Computed values

| crystal | space group | case | functional | remark | result |
|---|---|---|---|---|---|
| CuC2N3 | Cmcm | selenium-for-nitrogen substitution (next to 1 C), 1 out of 24 | rVV10 | - | calculated gap between filled and empty levels 0.452 eV |
| IrTa | - | (101)-cut slab, roughly 11 Å in thickness, corresponding to a {210} face of the cubic parent | PBEsol | - | work function 4.90 eV |
| Ni2H | P-3m1 | neutral nickel vacancy, 27-atom simulation cell | PBEsol | - | density of states within about 0.4 eV of the Fermi level 1.357 states/eV per atom; spin polarisation near the Fermi level -17.32 %; largest spin moment on one atom 0.199 μB |
| Au3BaGe | C2/m | antimony-for-germanium substitution, 1 out of 6 | WC | doubtful: it includes the strain energy of another functional's geometry | substitution energy 0.37 eV |